Simulation summary

Formula	Symmetry	Case	Method	Remark	Result
K2Cu5Te5	Cmcm	r2SCAN structure, axes a < b < c	r2SCAN + Boltzmann transport with a constant relaxation time	this method missed its lab check on Hall coefficients for a constant mean free path; without dispersion, so weakly bound layers or chains may lie too far apart; a component's sign depends on the scattering that is assumed; may not be converged; so anisotropic that a polycrystal's value can lie far from the mean; numerically unsure, as it hardly conducts in one direction	ordinary weak-field Hall coefficient at 295 K (negative if electron-like) (field along a) -130 ×10⁻¹⁰ m³/C; ordinary weak-field Hall coefficient at 295 K (negative if electron-like) (field along b) 19.3 ×10⁻¹⁰ m³/C; ordinary weak-field Hall coefficient at 295 K (negative if electron-like) (field along c) -4.90 ×10⁻¹⁰ m³/C; ordinary weak-field Hall coefficient at 295 K (negative if electron-like) (averaged over directions) -38.4 ×10⁻¹⁰ m³/C
fcc Ir(111) / ~15 Å melt-quenched TiN / fcc Ir(111) junction	-	lowest-energy configuration among 3 small samples, ordered bottom → top, parallel close-packed directions, leads aligned to each other	r2SCAN	a learned potential made the glass	net Bader charge per area of the lower Ir -6.2 e/nm²; net Bader charge per area of the TiN 10.5 e/nm²; net Bader charge per area of the upper Ir -4.3 e/nm²
Cl-terminated Si(001)-(2×1) under −3.0% biaxial strain	-	reaction SiCl2(g) + Cl* → SiCl3* (insertion in a surface bond) at a surface Si atom, cell cross-section 2.22 nm² parallel to the surface	transition-state theory on HSE06-D3(BJ)//r2SCAN+rVV10	not checked against measurements	log10 of the rate of crossing the barrier in s⁻¹ (from the gas at 1 Torr, per free site, 400 °C) 0.0; log10 of the rate of crossing the barrier in s⁻¹ (from the gas at 1 Torr, per free site, 600 °C) 0.3; log10 of the rate of crossing the barrier in s⁻¹ (from the gas at 1 Torr, per free site, 800 °C) 0.5; log10 of the rate of crossing the barrier in s⁻¹ (from the gas at 1 Torr, per free site, 1000 °C) 0.7; log10 of the rate constant of crossing the barrier in s⁻¹ (from the adsorbed state, 400 °C) 8.2; log10 of the rate constant of crossing the barrier in s⁻¹ (from the adsorbed state, 600 °C) 8.9
amorphous InGaZnO4 with 6.9 OH per nm²	-	N atom (in C6H18N3Ti; bonded to 2 C and Ti; one of 2 alike) of the adsorbed product of the step O-H* + Ti(NMe2)4 → O-Ti(NMe2)3* + HNMe2, coverage 0.86 per nm²	r2SCAN on r2SCAN+rVV10 geometries	one small patch, and a learned potential made the glass; the surface is metastable, as it has a lower form; the product may have lower forms	Bader charge of N (ground state) -1.22 e; Bader charge of N (with the core hole, counting its charge) -1.19 e; adsorbate's gain of Bader electrons with the core hole (which overstates the charge transfer) 0.24; range of the initial-state N 1s shifts over the like atoms (highest less lowest) 0.33 eV
interstitial O in amorphous In-Ga-Zn oxide (In:Ga:Zn = 2:3:1)	-	at a site where it rests at charge 0 as a peroxide ion, with O bonded to Ga at 2.06 Å, Ga at 2.24 Å, In at 2.28 Å, and O bonded to In at 2.19 Å, In at 2.45 Å, Fermi level at the conduction band minimum, against ½O2	r2SCAN	a learned potential made the glass; not checked against measurements, and a related check on crystals missed; one site in one model	formation energy (charge 0) 0.05 eV; formation energy (charge -2) -0.91 eV
hafnium zirconate (HfZrO₄)	No. 7	N in an interstitial position, polar orthorhombic phase, Hf and Zr in alternate (001) planes, charge +3, atom: O with 1 N at 1.43 Å, 2 Hf at 2.17 to 2.61 Å and 1 Zr at 2.39 Å, 1.4 Å from the defect	r2SCAN ΔSCF	such values missed their lab check	core-level O 1s binding-energy shift (relative to the same site in the perfect crystal) 3.55 eV; core-level O 1s binding-energy shift (relative to the mean over O's sites in the perfect crystal) 3.33 eV; initial-state part of the O 1s shift (relative to the same site in the perfect crystal) 3.41 eV; final-state (screening) part of the O 1s shift (relative to the same site in the perfect crystal) 0.14 eV
amorphous ternary oxide containing indium and zinc in a mole ratio of 2 to 1	-	In atom (bonded to 5 O; 3.74 Å from the defect) at an O vacancy holding two H (charge 0; as two H on metals; the missing O was bonded to 2 In and 2 Zn; nearest metals In at 2.1 Å, Zn at 2.2 Å, Zn at 2.3 Å, In at 2.3 Å and Zn at 3.3 Å)	r2SCAN	such values missed their lab check, which had only other elements; a learned potential made the glass	quadrupole coupling C_Q of ¹¹⁵In 202 MHz; field-gradient asymmetry η 0.54
YF3(010)	-	reaction Y* + 3 F* + Ga(NMe2)3(g) → Y vacancy + YF2(NMe2)(g) + GaF(NMe2)2(g) at a top Y atom (originally bonded to 8 F), 1.66 nm² cell	r2SCAN+rVV10	this method missed its lab check on which materials etch	overall reaction energy per atom removed 7.22 eV
perovskite SrTiO3 with 1 Ca for Ti and 1 O vacancy in 4 formula units	-	lowest arrangement found, stress-free, space group Cm, pseudocubic axes a ≤ b ≤ c, single domain at 0 K and fixed strain	PBEsol	the same calculation in r2SCAN+rVV10 missed its lab check; the perovskite cell is partly reconstructed; the cell is polar, so this may be a frozen ferroelectric's response; omits the quantum motion that keeps real SrTiO3 non-polar	mean static permittivity 40.9; static permittivity along a 45.5; static permittivity along b 60.9; static permittivity along c 16.3
the gas-phase reaction In(CF3)Cl2 → In(CF3)Cl + Cl	-	-	PBE0-D3(BJ)	-	In-Cl distance to the leaving ligand in the reactant 2.304 Å; total Wiberg-Mayer bond order to the leaving ligand 0.93; relaxed force constant of the bond that breaks 223 N/m; Bader charge on the leaving ligand in the reactant -0.56 e; electronic dissociation energy to unrelaxed fragments 371 kJ/mol
amorphous In-Zn oxide (In:Zn = 1:3)	-	Zn atom (bonded to 4 O; 3.40 Å from the defect) (the lower in shift of 2 such) at an O vacancy (charge 0; the missing O was bonded to 1 In and 3 Zn; nearest metals Zn at 1.6 Å, Zn at 1.8 Å, In at 1.9 Å, Zn at 3.1 Å and Zn at 3.2 Å)	r2SCAN	not checked against measurements; a learned potential made the glass; it may ionize in a larger cell; with the core hole its sign may differ	initial-state Zn 1s binding-energy shift (relative to its element's mean in the defect-free film) -0.10 eV; initial-state Zn 1s binding-energy shift (relative to the same atom without the defect) -0.05 eV
Zr–O bond cleavage in Zr(OH)₃-OZr(OH)₃ (a cluster model of ZrO₂) by HBr in aqueous solution	-	1 M pre-complexed etchant, +3 explicit H2O, new metal-ligand bond forms first	ωB97M-V/SMD//B3LYP-D4	this method missed its lab check; the metal has fewer neighbors than in many solids, so may react far more easily than its film; the metal may hold too few waters; ωB97M-V's barriers on metals are below measured ones; forms with a further bridge, which can be much lower, were left out	Gibbs energy barrier at 25 °C (largest rise from the reactants or any minimum reached first) 53.8 kJ/mol; log10 of the Eyring rate per bond in s⁻¹ (25 °C, 1 mol/L of preassociated etchant) 3.4
CH₃C adsorbed on Si-terminated tetragonal MoSi₂(112)	-	1.24 nm² of surface per periodic cell	rev-vdW-DF2	not checked against measurements	mean formation energy per adsorbate (0.8 per nm², against CH4(g) and H2(g)) 1.38 eV; mean formation energy per adsorbate (2.4 per nm², against CH4(g) and H2(g)) 1.33 eV; mean formation energy per adsorbate (9.7 per nm², against CH4(g) and H2(g)) 2.28 eV
bare (110) face of RuAl	-	C atom (bonded to 2 H and 2 C) of intact adsorbed CpH, adsorption density 1.00 nm⁻²	r2SCAN+rVV10	-	bond length C-H 1.10 Å; bond length C-C 1.52 Å; height above the adsorbate-free surface's top heavy atom 2.7 Å
atomic fluorine adsorbed on the GaAs(110) surface with one OH on each topmost Ga atom and one H on each topmost As atom	-	0.74/nm² coverage	r2SCAN+rVV10	not checked against measurements; a self-trapped state could be lower; the gap nearly closes, so it's sensitive to the cell and method; the surface is metastable, as it has a lower form; at best metastable, as a reacted form is lower in r2SCAN+rVV10; a bond of the surface opens	adsorption energy (negative if bound) -3.05 eV; adsorption energy (against half a free F2 molecule) -2.19 eV
β-trisilicon tetranitride	-	H in an interstitial position, N↑ − N↓ equivalent to 0 μB at q = +1 and 1 μB at q = 0, higher-lying local minimum at q = 0	r2SCAN + one-dimensional multiphonon theory with HSE06 coupling	one charge is never the lowest (negative U); from an extrapolated curve; other routes probably dominate; near or past the s-wave limit, so it only shows fast capture; such values missed their lab check badly, and real capture can be far faster	direct multiphonon capture cross-section at 300 K (electron capture at charge +1) 2.3e-15 cm²